Simulation summary

Formula	Symmetry	Case	Functional	Result
Sc0.25V0.75N	Fm-3m	chemically disordered alloy	DFT (r2SCAN)	alloy formation energy relative to the end members 21.9 meV per atom; Ω (regular solution model) 0.233 eV per shared site; density 5.55 g/cc; V/V_Vegard − 1 -0.1 %
alpha-alumina	R-3c	F replacing O neighboring Ti replacing Al	DFT (r2SCAN)	association energy for F_O (q = +1) + Ti_Al (q = +1) -> (F_O-Ti_Al) (q = +2) (energy released on pairing) -0.50 eV; association energy for F_O (q = +1) + Ti_Al (q = 0) -> (F_O-Ti_Al) (q = +1) (energy released on pairing) 0.10 eV; association energy for F_O (q = +1) + Ti_Al (q = -1) -> (F_O-Ti_Al) (q = 0) (energy released on pairing) 0.88 eV; association energy for F_O (q = -1) + Ti_Al (q = -1) -> (F_O-Ti_Al) (q = -2) (energy released on pairing) 1.04 eV
MgTi2O2(PO4)2	P21/c	Nb replacing Ti	DD-RSH-CAM	(+1/0) CTL above the VBM 4.71 eV; (+1/0) CTL below the CBM 2.44 eV
Cu2CdSi0.25Ge0.75S4	Pmn21	chemically disordered alloy	DFT (r2SCAN)	formation energy per atom -0.55 eV/atom
HfTiO4	Cmmm	(100) surface, ending in O over HfTiO2	DFT (r2SCAN)	displacement of surface oxygen atoms away from the middle of the slab 0.05 Å
Ge2SiAs3	C2/m	H interstitial	r2SCAN+rVV10 with HSE06 band edges	(+1/-1) CTL above the VBM 0.56 eV; (+1/-1) CTL below the CBM 0.54 eV
BaSc2(SeO3)4	P-1	Ba vacancy migration, ion charge: 2, path: the easiest	r2SCAN on a learned potential's paths	diffusion energy barrier 0.92 eV
AgMg2InTe4 (101)	I-42m	outermost layer a half-occupied layer of Ag, subsurface Te, from the bulk band edges	r2SCAN+rVV10	CBM depth below vacuum 3.96 eV